DFT results

When the reaction Co(CO)3(NO) → Co(CO)2(NO)* + CO at a full inhibitor layer of (dimethylamino)trimethylsilane (bound by SiMe3(NMe2) + H* → SiC3H9* + C2H7N; 2.8 per nm²) on amorphous SiO2 with 4.1 OH per nm² (1.45 nm² cell) is calculated with rev-vdW-DF2//r2SCAN+rVV10 (remark: not checked against measurements; one patch of a glass that a learned potential made; the slab has a lower form), the TS energy relative to separated reactants is 1.28 eV, the activation barrier relative to the adsorbed state is 1.64 eV, the ΔE‡ shift of the TS level by the inhibitor (inhibited − uninhibited, best site on each) is 0.36 eV, the reaction energy before product desorption, relative to the separated reactants is 1.28 eV and the ΔE, separated reactants → separated products is 1.38 eV. We ran transition-state theory on optB88-vdW//r2SCAN+rVV10 on the reaction C6H13S* → C6H13* + S* at a full inhibitor layer of hexanethiol (bound by HexSH → C6H13S* + ½ H2; 6.1 per nm²) on bare W(110) (1.48 nm² cell) (remark: r2SCAN+rVV10 missed its lab check on layers' densities and losses; the loss may only thin the layer; the product can fall back, so it assumes a further step that takes 1 s; the products may lie far above their lowest places; the reference surface relaxed to a lower form; with estimated vibrations) and found that its base-10 logarithm of the per-site net rate in s⁻¹ at 150 °C, assuming no competing reactions is 1.4, its base-10 logarithm of the per-site net rate in s⁻¹ at 250 °C, assuming no competing reactions is 1.0, its base-10 logarithm of the per-site net rate in s⁻¹ at 350 °C, assuming no competing reactions is 0.8 and its base-10 logarithm of the per-site net rate in s⁻¹ at 450 °C, assuming no competing reactions is 0.6. When tetrakis(dimethylamido)hafnium adsorbed on a full inhibitor layer of (dimethylamino)trimethylsilane (bound by SiMe3(NMe2) → SiC5H14N* + ½ H2; 2.2 per nm²) on Ru(10-10) (clean surface) (0.92 nm² cell, gas at 10 Pa) is calculated with transition-state theory on optB88-vdW//r2SCAN+rVV10 (remark: not checked against measurements; crowded by its periodic images; its electronic state is in doubt; r2SCAN+rVV10's magnetism here may be an artefact; the inhibitors move aside, over an unknown barrier; with estimated vibrations), the log10 of the equilibrium fractional coverage by the intact molecule at 250 °C, ignoring reactions is -2.6. We ran transition-state theory on rev-vdW-DF2//r2SCAN+rVV10 on MoO2Cl2 adsorbed on a full inhibitor layer of benzaldehyde (bound by benzaldehyde → benzaldehyde*; 2.2 per nm²) on pristine (100) surface of TiN (1.78 nm² cell, gas at 10 Pa) (remark: not checked against measurements; its electronic state is in doubt; with estimated vibrations) and found that its log10 of the equilibrium fractional coverage by the intact molecule at 400 °C, ignoring reactions is -5.1. When the reaction O-[C3H9Si]* + MoCl5 → O-MoCl4* + [C3H9Si]Cl at a full inhibitor layer of (dimethylamino)trimethylsilane (bound by SiMe3(NMe2) + H* → SiC3H9* + C2H7N; 3.1 per nm²), less one molecule per cell, on HfO2(-111) (monoclinic, hydroxylated, terminal OH 2.3/nm², bridging OH 2.3/nm²) (1.31 nm² cell, gas at 10 Pa) is calculated with transition-state theory on HSE06-D3(BJ)//r2SCAN+rVV10 (remark: not checked against measurements; other bonds change too; the reference layer relaxed to a lower form; with estimated vibrations), the base-10 logarithm of the per-site net rate in s⁻¹ at 250 °C, assuming no competing reactions is 4.0, the base-10 logarithm of the per-site net rate in s⁻¹ at 400 °C, assuming no competing reactions is 3.4 and the base-10 logarithm of the per-site net rate in s⁻¹ at 550 °C, assuming no competing reactions is 2.5. When the reaction Ru(tmm)(CO)3 → Ru(tmm)(CO)2* + CO* (Ru(tmm)(CO)3 = tricarbonyl(trimethylenemethane)ruthenium) at a full inhibitor layer of butanoic acid (bound by nPrCOOH → C4H7O2* + ½ H2; 6.1 per nm²), less one molecule per cell, on Cu(111) (clean surface) (1.48 nm² cell, gas at 10 Pa) is calculated with transition-state theory on optB88-vdW//r2SCAN+rVV10 (remark: not checked against measurements; an unconfirmed saddle; the inhibitors move aside, over an unknown barrier; with estimated vibrations), the log10 of the surface reaction rate constant relative to the adsorbed state, k in s⁻¹, T = 250 °C is -11.5.